{"formula": "dysprosium- and fluorine-doped TiO2 anatase (1 Dy in place of titanium and 1 F in place of oxygen in 8 formula units)", "case": "lowest-energy config. found, zero-stress cell, s.g. Cm, ideal-anatase axes a ≤ b, monodomain, const. strain, 0 K", "xc": "LDA", "remark": "the same calculation in r2SCAN+rVV10 missed its lab check; the anatase cell is probably only metastable; functionals disagree over twofold along one direction; the cell is polar, so this may be a frozen ferroelectric's response", "isotropic average of the static dielectric tensor": 47.0, "static dielectric constant along a": 35.0, "εb(0)": 83.0, "static relative permittivity along the c axis": 23.1}
{"formula": "polar orthorhombic (Pca21) HfO2 with Sr on 6.25% of the cation sites and compensating vacancies on 3.12% of the O sites", "case": "(001) film at -2% biaxial strain, one quasi-random Hf30Sr2O62 cell", "xc": "PBEsol", "remark": "not checked against measurements", "mean static relative permittivity at constant strain": 21.1, "out-of-plane static dielectric constant at fixed strain": 22.8, "average ion-clamped dielectric constant ε∞": 5.04, "κ along the long axis a (static, fixed strain)": 19.1, "κ along b (static, fixed strain)": 21.3, "static dielectric tensor component ε33 at fixed strain, with 3 along the polar axis c": 22.8}